Computed values

We ran PBEsol on N₃YZr₂ in #139 (remark: 100% if the elements aren't told apart) and found that its fractional area of the dominant set of symmetry-equivalent faces on the Wulff polyhedron is 67 %. When ReSiTa in #189 is calculated with r2SCAN+rVV10, the modulus of rigidity is 129 GPa and the modulus of elasticity is 335 GPa.